Calculated properties

Formula; Case; Method; Remark; Energy of the segregated solute minus that at its most stable site in bulk Rh [eV]
GB diffusion of Ag in the Σ5 (210)[001] symmetric tilt GB of fcc Rh; -; RPBE; the same calculation in r2SCAN missed its lab check; -0.78
C diffusion along the coincidence interface of Rh(111) with TiN(001); commensurate 16:11 interface supercell, rotated 4.3°, TiN strained 2.4%/-0.8%; RPBE; "the same calculation in r2SCAN missed its lab check; an idealized interface"; -0.67
Cl diffusion along the coincidence interface of Rh(111) with two sheets of graphene; graphene strained by -1.6% and -1.6% to fit a 13:16 surface-cell match at 13.9° rotation; r2SCAN+rVV10; "the same calculation in r2SCAN missed its lab check; an idealized interface"; -2.95
Cl diffusion along the coincidence interface of Rh(111) with Al-terminated α-Al2O3(0001); matched at 3:1 surface cells, rotated by 30°, Al2O3 strained by -2.2% and -2.2%; PBEsol; "the same calculation in r2SCAN missed its lab check; an idealized interface; the cell's two interfaces act on each other across the thin layer"; -1.99